DFT results

Within DFT-LDA, Fe₃CoPt₈ [P2/m, no. 10] (on the lattice of Fe3CoNi8) (remark: doubtful) is found to have an electronic density of states near the Fermi level (within about 0.4 eV) of 1.167 states/eV per atom, a spin polarisation of the electronic states near the Fermi level of 3.32 % and a largest local magnetic moment (spin contribution) of 1.107 μ_B. AuInCr₄Se₈ [F4̄3m, no. 216] (on the lattice of AuInCr4S8) was studied in DFT-LDA, where its electronic density of states near the Fermi level (within about 0.4 eV) equals 0.370 states/eV per atom, its spin polarisation of the electronic states near the Fermi level equals 9.06 % and its largest local magnetic moment (spin contribution) equals 2.691 μ_B.